perovskite KNbO3, (111) film at 0% biaxial strain, space group Cm by r²SCAN+rVV10 (remark: not checked against measurements; functionals give different space groups) → mean bond length of K 2.827 Å, shortest bond of K 2.752 Å, effective coordination number of K 11.8, largest displacement of K from its ideal site 0.10 Å, mean bond length of Nb 1.969 Å, shortest bond of Nb 1.895 Å